Calculated properties

Within r2SCAN+U+rVV10 shifted to the HSE06 gap, Rb3MnCl5 in I4/mcm, no. 140 is found to have a refractive index at 589 nm (across c) of 1.65 and a refractive index at 589 nm (along c) of 1.66. Within r2SCAN shifted to the HSE06 gap, Ba6ZnRu2O12 in C2/m is found to have a refractive index at 589 nm (perpendicular to the ab plane) of 2.33, a refractive index at 589 nm (along b) of 2.46 and a refractive index at 589 nm (along a) of 2.47. Within r2SCAN+rVV10 shifted to the HSE06 gap, Tl6SnBr8 in R-3, no. 148 is found to have a refractive index at 589 nm (across c) of 2.40 and a refractive index at 589 nm (along c) of 2.41. Cs3WH8 in I-42m, no. 121 was studied in r2SCAN shifted to the HSE06 gap, where its refractive index at 589 nm (across c) equals 1.87 and its refractive index at 589 nm (along c) equals 1.85. Within r2SCAN+rVV10 shifted to the HSE06 gap, LaAuSnTe3 in P2_1/m, no. 11 is found to have a refractive index at 589 nm (at 35° from a) of 4.59, a refractive index at 589 nm (along b) of 4.65 and a refractive index at 589 nm (at 24° from c) of 4.98. Within r2SCAN shifted to the HSE06 gap, BaY2O4 in Pnma is found to have a refractive index at 589 nm (along a) of 1.96, a refractive index at 589 nm (along b) of 1.99 and a refractive index at 589 nm (along c) of 1.97. Within r2SCAN+rVV10 shifted to the HSE06 gap, C16H18N4Na2O12V2 in P-1, no. 2 is found to have a refractive index at 589 nm (at 32° from a) of 1.75, a refractive index at 589 nm (nearly perpendicular to the ab plane) of 1.97 and a refractive index at 589 nm (at 22° from b) of 2.81. Within r2SCAN shifted to the HSE06 gap, MgInAlS4 in I-4, no. 82 is found to have a refractive index at 589 nm (across c) of 2.21 and a refractive index at 589 nm (along c) of 2.22. Within r2SCAN shifted to the HSE06 gap + SOC, Rb2US4 in I4/mmm, no. 139 is found to have a refractive index at 589 nm (across c) of 2.55 and a refractive index at 589 nm (along c) of 2.81. Within r2SCAN shifted to the HSE06 gap, Cu2FeGeS4 in I-42m, no. 121 is found to have a refractive index at 589 nm (across c) of 3.15 and a refractive index at 589 nm (along c) of 3.25. Ca3Ce2ZrP6 in C2/m was studied in r2SCAN shifted to the HSE06 gap, where its refractive index at 589 nm (at 28° from a) equals 3.74, its refractive index at 589 nm (along b) equals 4.00 and its refractive index at 589 nm (at 47° from c) equals 3.25. C18H13N5 in P-1, no. 2 was studied in r2SCAN+rVV10 shifted to the HSE06 gap, where its refractive index at 589 nm (at 18° from a) equals 1.42, its refractive index at 589 nm (at 41° from b) equals 1.93 and its refractive index at 589 nm (at 32° from c) equals 2.28.